a single N adatom on bare GaAs(110) | r2SCAN+rVV10 | distance to the nearest Ga atom (at the easiest hop's saddle): 1.83 Å | height above the clean surface's outermost atom (at the easiest hop's saddle): 0.37 Å | Bader charge (at the easiest hop's saddle): -1.27 e | magnitude of its Hirshfeld spin moment (at the easiest hop's saddle): 0.09 μB